r2SCAN meta-GGA predicts that Cl substituting for B in TaB (Cmcm) (25% Cl) has an electronic DOS in a window of about ±0.4 eV centered on the Fermi energy of 0.337 states/eV per atom.

r2SCAN meta-GGA gives the (110) Au4PtY5 surface (P4/mmm, No. 123) (5.0 Å thin film) an electronic DOS in a window of about ±0.2 eV centered on the Fermi energy of 0.843 states/eV per atom.

r2SCAN meta-GGA gives neutral antisite Au on the Pd sublattice (AuPd) (next to 2 Au and 10 Pd) in AuPd8 (I4/mmm, No. 139) (gold-rich, 27 atoms/cell) an E_form of -0.2 eV.

r2SCAN meta-GGA gives a neutral Pd monovacancy (VPd) in In4CuPd (I422, No. 97) (24-site supercell) an average outward displacement of the defect's nearest neighbors of -0.062 Å and a largest host-atom relaxation distance of 0.067 Å.